Computed values

Q: What does r2SCAN meta-GGA give for MgCdS2 (space group Pna21)?
A: The average on-site force constant of Mg is 111 N/m, the average on-site force constant of Cd is 95 N/m and the average on-site force constant of S is 125 N/m.

Task: estimate the r2SCAN+rVV10 result for Ba5OSe4 (space group I4).
Answer: average on-site force constant of Ba 72 N/m, average on-site force constant of O 41 N/m and average on-site force constant of Se 65 N/m

Task: estimate the r2SCAN+rVV10 result for Sb8Te9 (space group R-3m).
Answer: average on-site force constant of Sb 72 N/m and average on-site force constant of Te 65 N/m

Task: estimate the r2SCAN meta-GGA result for BiRuO4 (space group C2/c).
Answer: average on-site force constant of Bi 191 N/m, average on-site force constant of Ru 464 N/m and average on-site force constant of O 193 N/m

Task: estimate the r2SCAN meta-GGA result for PbBaSi2O6 (space group Cmcm).
Answer: average on-site force constant of Ba 86 N/m, average on-site force constant of Pb 152 N/m, average on-site force constant of Si 749 N/m and average on-site force constant of O 304 N/m

Task: estimate the r2SCAN meta-GGA result for ordered NiGe0.125Si0.875 (space group P-1).
Answer: average on-site force constant of Ni 172 N/m, average on-site force constant of Ge 177 N/m and average on-site force constant of Si 169 N/m

Q: What does r2SCAN+rVV10 give for CdAg2SiTe2Se2 (space group Fmm2)?
A: The average on-site force constant of Ag is 54 N/m, the average on-site force constant of Cd is 69 N/m, the average on-site force constant of Si is 196 N/m, the average on-site force constant of Te is 123 N/m and the average on-site force constant of Se is 123 N/m.

Q: What does r2SCAN meta-GGA give for Fe2CaPN (space group Cmcm)?
A: The average on-site force constant of Ca is 123 N/m, the average on-site force constant of Fe is 203 N/m, the average on-site force constant of P is 186 N/m and the average on-site force constant of N is 227 N/m.